Simulation summary

1. Fe5Co4Pd in P4/m, (101) surface, 10.4 Å film: MACE-MPA-0 (machine-learned potential) E_surf 2.4 J m-2